First-principles data

At the scalar-relativistic LDA level, a two-atom system of uncharged Mn and Ru in free space (lowest electronic state found, relative to the separated-atom limit) (remark: not checked against measurements) shows an interaction energy at a separation of 0.6 Å of 977.6 eV, an interaction energy at a separation of 0.7 Å of 526.6 eV, an interaction energy at a separation of 0.8 Å of 292.1 eV, an interaction energy at a separation of 0.9 Å of 167.1 eV, an interaction energy at a separation of 1 Å of 96.52 eV and an interaction energy at a separation of 1.1 Å of 54.80 eV.
At the LAK on r2SCAN geometries level, ZnO (P63mc) with Sb on 2.08% of the Zn sites (8.8×10²⁰ cm⁻³) (periodic array of neutral dopants, at the undoped r2SCAN lattice, site symmetry 3m, no spin-orbit coupling) (remark: not checked against measurements; another form is close in energy, and other methods may prefer it) shows a folding-corrected band slope dE/dk at the Fermi surface relative to the undoped band's of 0.91, an unfolded spectral weight at the Fermi level of 85 %, a Sb contribution to the band at the Fermi level of 3.8 % and a percentage contribution of the replaced atom to the undoped band at the Fermi level of 0.9 %.